formula & system & functional & remark & quadrupole coupling C_Q of ⁶⁷Zn [MHz] \\
\hline
a-InGaZnO4 (low density, 4.75 g/cc) & Zn atom (bonded to 4 O; 2.38 Å from the defect) at interstitial H (charge +1; as a hydroxyl; nearest metals Zn at 2.4 Å, Zn at 2.4 Å, Ga at 2.7 Å, In at 2.9 Å and Zn at 3.4 Å) & HSE06 on r2SCAN geometries & such values missed their lab check; a learned potential made the glass & 31.6 \\